* aqueous-phase oxidation of the Ge-Ge bond of Ge(GeH3)3-GeH3 (Ge cluster model) by PAA + HF, concerted oxidation pathway, 3 extra explicit waters, 1 mol L⁻¹ pre-associated etchant: PBE0-D3(BJ)/SMD//B3LYP-D4 (remark: this method missed its lab check; B3LYP-D4 and ωB97M-V disagree, so the saddle may be misplaced; ωB97M-V's barriers for Ge and SiGe are far above those from measured etch rates) Gibbs free energy of activation ΔG‡ at 25 °C for the greatest climb from the reactants or any previously reached minimum 130.7 kJ mol⁻¹, base-10 logarithm of the per-bond Eyring rate in s⁻¹ at 25 °C and a pre-associated etchant concentration of 1 mol L⁻¹ -10.1
* aqueous OH⁻ etching of the Si–Si bond in Si(OH)3-SiH2BH3⁻, a cluster model of B-doped Si, microsolvated by 3 extra waters, 1 mol/L etchant, associative route, not the most favorable path found: ωB97M-V/C-PCM//B3LYP-D4 (remark: this method missed its lab check; continuum solvation is poor at so high a charge) Gibbs free energy of activation ΔG‡ at 25 °C for the greatest climb from the reactants or any previously reached minimum 79.4 kJ mol⁻¹
* the aqueous cleavage of the Ge-Ge bond of Ge(OH)3-GeH3 (a cluster model of germanium) by water (helped by H3PO4), 3 further explicit waters, etchant at 1 mol/L, associative path: ωB97M-V/C-PCM//B3LYP-D4 (remark: this method missed its lab check; ωB97M-V's barriers for Ge and SiGe are far above those from measured etch rates) Gibbs free energy of activation ΔG‡ at 25 °C for the greatest climb from the reactants or any previously reached minimum 170.0 kJ mol⁻¹, common logarithm of the transition-state theory (TST) rate per bond per second in 1 molar etchant at 25 °C -17.0
* wet-chemical cleavage of Si(OSiH3)(SiH3)2-H at the Si-H bond by OH⁻ together with N(CH3)4⁺ in aqueous medium, as a model of native oxide on Si, associative route in 1 M pre-associated etchant with 3 extra explicit solvent waters: ωB97M-V/SMD//B3LYP-D4 (remark: this method missed its lab check; rough, as its top isn't a saddle) Gibbs free energy of activation ΔG‡ at 25 °C for the greatest climb from the reactants or any previously reached minimum 34.9 kJ mol⁻¹, base-10 logarithm of the per-bond Eyring rate in s⁻¹ at 25 °C and a pre-associated etchant concentration of 1 mol L⁻¹ 6.7
* the aqueous oxidation of the Si-Ge bond of SiF3-Ge(GeH3)3 (a cluster model of SiGe) by H2O2, 3 further explicit waters, etchant at 1 mol/L, multistep oxidation: ωB97M-V/C-PCM//B3LYP-D4 (remark: this method missed its lab check; ωB97M-V's barriers for Ge and SiGe are far above those from measured etch rates) Gibbs free energy of activation ΔG‡ at 25 °C for the greatest climb from the reactants or any previously reached minimum 73.3 kJ mol⁻¹, common logarithm of the transition-state theory (TST) rate per bond per second in 1 molar etchant at 25 °C -0.1
* wet-etch step in which water, helped by H3PO4, breaks the Si-Si bond of Si(OH)F-Si on an edge of a ten-atom silicon cluster terminated by H (cluster model of the (100) Si face), 3 added explicit waters, c(etchant) = 1 mol/L, along the associative path: ωB97M-V/C-PCM//B3LYP-D4 (remark: this method missed its lab check) Gibbs free energy of activation ΔG‡ at 25 °C for the greatest climb from the reactants or any previously reached minimum 102.0 kJ mol⁻¹, common logarithm of the transition-state theory (TST) rate per bond per second in 1 molar etchant at 25 °C -5.1
* aqueous scission of the Si-Si bond in Si(OH)F-Si by F⁻ together with NH4⁺ on the edge of a 10-atom silicon cage terminated with H, a cluster model of Si (100), associative route in 1 M pre-associated etchant with 3 extra explicit solvent waters: ωB97M-V/SMD//B3LYP-D4 (remark: this method missed its lab check) Gibbs free energy of activation ΔG‡ at 25 °C for the greatest climb from the reactants or any previously reached minimum 25.1 kJ mol⁻¹, base-10 logarithm of the per-bond Eyring rate in s⁻¹ at 25 °C and a pre-associated etchant concentration of 1 mol L⁻¹ 8.4
* the aqueous cleavage of the Si-C bond of Si(OH)3-CH3 (a cluster model of a low-k organosilicate) by HF, 2 further explicit waters, etchant at 1 mol/L, associative path: DLPNO-CCSD(T)/CBS//B3LYP-D4 plus ωB97M-V/SMD solvation (remark: this method missed its lab check) Gibbs free energy of activation ΔG‡ at 25 °C for the greatest climb from the reactants or any previously reached minimum 179.2 kJ mol⁻¹, common logarithm of the transition-state theory (TST) rate per bond per second in 1 molar etchant at 25 °C -18.6